{"formula": "CaIrNiP2", "sg": "I-4m2", "case": "(100) surface, 7.9 Å film", "xc": "r2SCAN+rVV10", "specific surface energy [J/m²]": 1.27}
{"formula": "trigonal TaVN", "sg": "P3m1", "case": "(11-20)-oriented surface, 4.5-Å-thick slab", "xc": "r2SCAN", "specific surface energy [J/m²]": 2.92}
{"formula": "orthorhombic AuGaSe2", "sg": "Pna2_1", "case": "(100)-oriented surface, 10.1-Å-thick slab", "xc": "optB86b-vdW", "remark": "doubtful: it includes the strain energy of another functional's geometry", "specific surface energy [J/m²]": 0.38}
{"formula": "orthorhombic Y2RhNiAl", "sg": "Imm2", "case": "(100)-oriented surface, 8.2-Å-thick slab", "xc": "mBEEF", "remark": "doubtful: it includes the strain energy of another functional's geometry", "specific surface energy [J/m²]": 1.41}
{"formula": "monoclinic Zr2Ta2WC5", "sg": "C2/m", "case": "(100)-oriented surface, 13.8-Å-thick slab", "xc": "r2SCAN+SOC", "remark": "doubtful: it includes the strain energy of another functional's geometry", "specific surface energy [J/m²]": 3.27}
{"formula": "orthorhombic CuPdBiSe3", "sg": "P2_12_12_1", "case": "(001)-oriented surface, 13.3-Å-thick slab", "xc": "PBEsol", "specific surface energy [J/m²]": 0.28}
{"formula": "tetragonal V4MoIr5", "sg": "P4/mmm", "case": "(110)-oriented surface, 3.9-Å-thick slab", "xc": "r2SCAN", "specific surface energy [J/m²]": 3.09}
{"formula": "Nb2Si", "sg": "I4/mcm", "case": "(100) surface, 6.1 Å film", "xc": "r2SCAN", "specific surface energy [J/m²]": 3.16}
{"formula": "orthorhombic ordered Mg0.5Zn0.5S", "sg": "Pmc2_1", "case": "(010)-oriented surface, 20.3-Å-thick slab", "xc": "HSE06", "specific surface energy [J/m²]": 0.58}
{"formula": "tetragonal CaFe2Si2", "sg": "I4/mmm", "case": "(101)-oriented surface, 7.2-Å-thick slab", "xc": "MACE-MPA-0 (machine-learned potential)", "specific surface energy [J/m²]": 1.62}
{"formula": "orthorhombic Sr2CdSb2", "sg": "Cmc2_1", "case": "(100)-oriented surface, 4.7-Å-thick slab", "xc": "r2SCAN+SOC", "remark": "doubtful: it includes the strain energy of another functional's geometry", "specific surface energy [J/m²]": 0.70}
{"formula": "orthorhombic MgHg2S3", "sg": "Cmc2_1", "case": "(100)-oriented surface, 18.4-Å-thick slab", "xc": "N12", "remark": "doubtful: it includes the strain energy of another functional's geometry", "specific surface energy [J/m²]": 0.13}
{"formula": "Pt2Cu", "sg": "Cmcm", "case": "(100) surface, 3.8 Å film", "xc": "HSE06", "remark": "doubtful: it includes the strain energy of another functional's geometry", "specific surface energy [J/m²]": 1.87}
{"formula": "Hf3RhCu2", "sg": "P4/mmm", "case": "(110) surface, 9.2 Å film", "xc": "r2SCAN", "specific surface energy [J/m²]": 1.76}
{"formula": "monoclinic CsTeSe3", "sg": "P2_1/c", "case": "(001)-oriented surface, 6.5-Å-thick slab", "xc": "r2SCAN", "specific surface energy [J/m²]": 0.18}
{"formula": "cubic K2GeF6", "case": "(111)-oriented surface, 14.2-Å-thick slab", "xc": "PBEsol", "specific surface energy [J/m²]": 0.10}
{"formula": "rhombohedral CoPt3", "sg": "R-3m", "case": "(11-20)-oriented surface, 5.4-Å-thick slab", "xc": "r2SCAN", "specific surface energy [J/m²]": 2.14}
{"formula": "TaCrN", "sg": "P31m", "case": "(10-10) surface, 8.7 Å film", "xc": "r2SCAN+rVV10", "remark": "doubtful: it includes the strain energy of another functional's geometry", "specific surface energy [J/m²]": 2.65}
{"formula": "hexagonal YbPdPb", "sg": "P-62m", "case": "(10-10)-oriented surface, 20.3-Å-thick slab", "xc": "BEEF-vdW", "remark": "doubtful: it includes the strain energy of another functional's geometry", "specific surface energy [J/m²]": 0.80}
{"formula": "Hf5C4N", "sg": "C2/m", "case": "(100) surface, 18.7 Å film", "xc": "BEEF-vdW", "remark": "doubtful: it includes the strain energy of another functional's geometry", "specific surface energy [J/m²]": 4.11}
{"formula": "orthorhombic InAl2As3", "sg": "Pmn2_1", "case": "(100)-oriented surface, 6.2-Å-thick slab", "xc": "PET-OMAD-S (machine-learned potential)", "specific surface energy [J/m²]": 0.70}
{"formula": "tetragonal Ir3Rh", "sg": "I4/mmm", "case": "(100)-oriented surface, 5.7-Å-thick slab", "xc": "BLYP", "remark": "doubtful: it includes the strain energy of another functional's geometry", "specific surface energy [J/m²]": 2.24}
{"formula": "rhombohedral AlSnS2", "sg": "R-3m", "case": "(11-20)-oriented surface, 8.6-Å-thick slab", "xc": "HISS", "remark": "doubtful: it includes the strain energy of another functional's geometry", "specific surface energy [J/m²]": 0.48}
{"formula": "Fe4Co3PtNi2", "sg": "P4mm", "case": "(110) surface, 8.0 Å film", "xc": "PBEsol", "specific surface energy [J/m²]": 2.36}
{"formula": "AcOCl", "sg": "P4/nmm", "case": "(100) surface, 8.4 Å film", "xc": "PBEsol", "specific surface energy [J/m²]": 0.71}
{"formula": "IrRh2Al3", "sg": "P4/mmm", "case": "(110) surface, 8.4 Å film", "xc": "r2SCAN+SOC", "remark": "doubtful: it includes the strain energy of another functional's geometry", "specific surface energy [J/m²]": 2.07}
{"formula": "tetragonal MnFe2Ni3", "sg": "P4/nmm", "case": "(101)-oriented surface, 9.9-Å-thick slab", "xc": "PBEsol", "specific surface energy [J/m²]": 2.88}
{"formula": "HoPO4", "sg": "I41/amd", "case": "(110) surface, 9.8 Å film", "xc": "r2SCAN", "remark": "doubtful: it includes the strain energy of another functional's geometry", "specific surface energy [J/m²]": 0.01}
{"formula": "rhombohedral BaPdZn2", "sg": "R3m", "case": "(11-20)-oriented surface, 8.8-Å-thick slab", "xc": "HSE12s", "remark": "doubtful: it includes the strain energy of another functional's geometry", "specific surface energy [J/m²]": 0.67}
{"formula": "hexagonal LaPdCd", "sg": "P-62m", "case": "(10-10)-oriented surface, 13.2-Å-thick slab", "xc": "PET-OMat-S (machine-learned potential)", "specific surface energy [J/m²]": 0.92}
{"formula": "tetragonal ScRhPtIn", "sg": "I-4m2", "case": "(100)-oriented surface, 8.5-Å-thick slab", "xc": "optB88-vdW", "remark": "doubtful: it includes the strain energy of another functional's geometry", "specific surface energy [J/m²]": 1.54}
{"formula": "tetragonal LaNi2Si2", "sg": "P4/nmm", "case": "(100)-oriented surface, 6.1-Å-thick slab", "xc": "PET-MAD-S 1.6 (machine-learned potential)", "specific surface energy [J/m²]": 1.44}